Simulation summary

Calculations on Ba₂SrNa (P4mm, No. 99) with OFR2 yield a calculated band gap of 0.00 eV.

Calculations on TiClBr₃ (Cc, No. 9) with rVV10 (remark: without LO-TO splitting) yield a top optical phonon of 404 cm⁻¹.